SrPt4Ga2 (P42/mnm) / r2SCAN / real relative permittivity (n² − k²) at 633 nm: 4.7 / absorptive part ε_2 of the complex permittivity for 633 nm light: 21
InAu5Mg4 (No. 123) / r2SCAN / real relative permittivity (n² − k²) at 633 nm: -30 / absorptive part ε_2 of the complex permittivity for 633 nm light: 15
ZnPdSr (No. 187) / r2SCAN / real relative permittivity (n² − k²) at 633 nm: -7.7 / absorptive part ε_2 of the complex permittivity for 633 nm light: 13
Ir7Y4Ge6 (No. 229) / r2SCAN / real relative permittivity (n² − k²) at 633 nm: 22 / absorptive part ε_2 of the complex permittivity for 633 nm light: 16
Zn8Au5Rh (No. 82) / r2SCAN / real relative permittivity (n² − k²) at 633 nm: -22 / absorptive part ε_2 of the complex permittivity for 633 nm light: 21
Cu2AuGaSe4 (I-42m) / r2SCAN / real relative permittivity (n² − k²) at 633 nm: 0.51 / absorptive part ε_2 of the complex permittivity for 633 nm light: 0.91
Ga2Ir3W (No. 123) / r2SCAN / real relative permittivity (n² − k²) at 633 nm: -2.9 / absorptive part ε_2 of the complex permittivity for 633 nm light: 23
Ga2Pt2Pd (No. 166) / r2SCAN / real relative permittivity (n² − k²) at 633 nm: -8.3 / absorptive part ε_2 of the complex permittivity for 633 nm light: 15
La2Ir3AgGe4 (P-4m2) / r2SCAN / real relative permittivity (n² − k²) at 633 nm: -3.4 / absorptive part ε_2 of the complex permittivity for 633 nm light: 11
Tl3Ho5 (No. 193) / r2SCAN / real relative permittivity (n² − k²) at 633 nm: 1.3 / absorptive part ε_2 of the complex permittivity for 633 nm light: 18
TaRuPt2 (P4/mmm) / r2SCAN / real relative permittivity (n² − k²) at 633 nm: 18 / absorptive part ε_2 of the complex permittivity for 633 nm light: 44
Sn8CuY4 (No. 25) / r2SCAN / real relative permittivity (n² − k²) at 633 nm: -1.4 / absorptive part ε_2 of the complex permittivity for 633 nm light: 20